Computed values

PET-OMat-S (machine-learned potential) run on rhombohedral Al2Cu5Ni in R-3m, #166 finished: heat of formation = -0.20 eV/atom
MACE-MPA-0 (machine-learned potential) run on MgZn3S3Te in P3m1, -1.5% uniaxial strain along [11-20] finished: strain-induced change in total energy = 0.968 meV atom⁻¹, σ (uniaxial, tension positive) = -0.896 GPa
GGA-PBE run on Bi2GeSTe3, 2D sheet, +4.5% uniaxial strain in its plane, at right angles to a shortest lattice vector, other dimensions held (remark: doubtful: the gap is so narrow that the bands may be crossed or inverted) finished: calculated minimum direct energy gap = 0.337 eV
LAK run on CrFeHgZn in P4mm, at 8 GPa (remark: not the ground state) finished: density of states within about 0.2 eV of the Fermi energy = 0.422 states/eV per atom, avg. Fermi velocity vF = 4.289 10⁵ m/s, spin polarization near the Fermi level = -14.93 %, maximum site-projected spin moment = 3.357 μ_B